Computed values

hydrogenated amorphous silicon carbide (SiC:H) with 42% H (modelled as Si40C44H60), reaction Si-H + NH3 → Si-NH2 + H2 of one molecule with one Si-H bond, at one 1.5 Å bond picked for a low transition state, with the attacked Si bonded to 1 H and 3 C, and the leaving H to 1 Si, with the molecule beside it, before it reacts by r2SCAN+rVV10 (remark: the glass is a bond-switching model) -> interatomic distance from the attacked Si center to the leaving-group H 1.50 Å, Si(attacked)–N(molecule) distance 3.30 Å, r(N_mol···H_transferred) 1.02 Å, H–H distance between the leaving and transferred atoms 2.24 Å
hydrogenated amorphous silicon carbon nitride (SiCN:H) with 39 at.% H (model composition Si36N22C28H54), reaction Si-H + NH3 → Si-NH2 + H2 of one molecule with one Si-H bond, at one 1.47 Å bond picked as typical, with the attacked Si bonded to 1 H and 3 N, and the leaving H to 1 Si, with the molecule beside it, before it reacts by r2SCAN+rVV10 (remark: the glass is a bond-switching model) -> interatomic distance from the attacked Si center to the leaving-group H 1.47 Å, Si(attacked)–N(molecule) distance 4.74 Å, r(N_mol···H_transferred) 1.02 Å, H–H distance between the leaving and transferred atoms 2.56 Å
amorphous SiN:H containing 20 at.% hydrogen (modeled as Si44N62H26), reaction Si-H + NH3 → Si-NH2 + H2 of one molecule with one Si-H bond, at one 1.48 Å bond picked as typical, with the attacked Si bonded to H at 1.48, N at 1.71, N at 1.75 and N at 1.75 Å, and the leaving H to 1 Si, at the transition state by r2SCAN+rVV10 (remark: the glass is a bond-switching model; the highest of 2 saddles) -> interatomic distance from the attacked Si center to the leaving-group H 1.97 Å, Si(attacked)–N(molecule) distance 1.80 Å, r(N_mol···H_transferred) 1.04 Å, H–H distance between the leaving and transferred atoms 2.07 Å